Computed values

Q: What does r²SCAN give for PaNaO3 [R3c]?
A: The computed band gap is 3.54 eV.

Q: What does r2SCAN+U give for CoTl2TeO7 [Imma]?
A: The formation energy is -1.08 eV/atom.

Q: What does r²SCAN give for Cu11O3 [I-4m2]?
A: The volume is 12.0 Å³/atom.

Q: What does r²SCAN give for InAlP2 [Pmn21]?
A: The density is 3.68 g/cm³, the energy above competing phases is 10 meV/atom and the cohesive energy is 3.74 eV/atom.

Q: What does r²SCAN give for Ti2Si [P-62m]?
A: The density is 4.38 g/cm³, the energy above competing phases is 1 meV/atom, the cohesive energy is 5.39 eV/atom and the states at Fermi level is 0.47 per eV per atom.

Task: estimate the r²SCAN result for Nb12Ga3MnO35F [P1] (remark: the magnetic order is undecided).
Answer: largest atomic moment 4.07 μB, magnetisation 0.09 T and lead of parallel spins over the best other order -1 meV per magnetic atom

Task: estimate the r2SCAN+rVV10 result for AgCuIn2Te2Se2 [C2].
Answer: magnetic moment 0.00 μB/atom

Task: estimate the r²SCAN result for W2Co2Cs4N7 [P-1].
Answer: shear modulus 14 GPa and Young's modulus 37 GPa

Task: estimate the r2SCAN+U result for V4AlMg4LiO10 [P21/m].
Answer: magnetic moment 0.00 μB/atom

Q: What does DFT-LDA give for Al2Zn3Zr [P4/mmm]?
A: The magnetic moment is 0.00 μB/atom.

Q: What does r²SCAN give for interstitial H in Mg4Co7Ge [Amm2]?
A: The binding energy of one added H atom is -0.06 eV, the volume that one added H atom takes up is 2.1 Å³, the change of the cell's net moment with one H atom added is -0.63 μB and the net moment lost on adding one H atom is 0.63 μB.

Q: What does a learned potential (on structures that it relaxed and DFT didn't) give for Rb2MgO2 [Ibam] (ion: O, by: vacancy, directions: 1)?
A: The migration barrier for O by vacancies along the easiest path, by a learned potential is 0.87 eV.